Compound  Symmetry  System  Functional  Remark  Result
orthorhombic Ni2Si (dinickel silicide)  Pnma, no. 62  sulfur diffusing interstitially  RPBE on rescaled r2SCAN geometries  not checked against measurements; the small cell strains the interstitial, raising its energy; the small cell strains the saddle, raising its energy; an unconverged hop may be higher  diffusion barrier in the (001) plane without zero-point correction 0.42 eV; E_m in the (001) plane (incl. r2SCAN ZPE) 0.41 eV
orthorhombic IrSi (iridium monosilicide)  Pnma, no. 62  phosphorus diffusing interstitially, at rest P takes a site of Si and pushes that atom out  DFT-r2SCAN  not checked against measurements; the lowest interstitial has a host atom off its site, which may take a high barrier to reach; in the undisturbed crystal it would dissolve less, bind to vacancies more strongly and perhaps move faster; one hop wasn't confirmed by a DFT saddle, so a barrier may be higher  diffusion barrier in the (001) plane without zero-point correction 1.63 eV; energy barrier to diffusion parallel to the (001) plane including zero-point vibrational energy 1.62 eV
tetragonal CNTi2  I41/amd, no. 141  boron diffusing interstitially  DFT-r2SCAN  not checked against measurements  diffusion barrier in the (001) plane without zero-point correction 1.11 eV; energy barrier to diffusion parallel to the (001) plane including zero-point vibrational energy 1.09 eV
hexagonal WC (tungsten carbide)  P-6m2, no. 187  bromine diffusing interstitially, at rest Br takes a site of C and pushes that atom out  RPBE on rescaled r2SCAN geometries  not checked against measurements; the small cell strains the interstitial, raising its energy; the small cell strains the saddle, raising its energy; a lower path may have been missed  diffusion barrier in the (001) plane without zero-point correction 5.94 eV; E_m in the (001) plane (incl. r2SCAN ZPE) 5.92 eV
W2C  P-31m  Cl migration by the interstitial mechanism  PBEsol on rescaled r2SCAN geometries  not checked against measurements; reaching this path from the most stable site may cost more; by separate channels that join only at a higher energy  diffusion barrier in the (001) plane without zero-point correction 0.89 eV; E_m in the (001) plane (incl. r2SCAN ZPE) 0.88 eV